Simulation summary

Formula  Space group  System  Method  Electron affinity χ [eV]  experimental value
Ta2O5  Pmmn  (010) surface, 6.5 Å film  DFT-PBEsol  3.7  Ta2O5 (phase not stated): electron affinity = 3.2 eV
AgGaSbCl(11-20) surface  #160  8.7 Å film  DFT (LDA)  3.9  -